First-principles data

Mn₂FeO₆ (manganese iron oxide) [#1] was studied in r²SCAN+U, where its volumetric mass density equals 4.87 g/cm^3.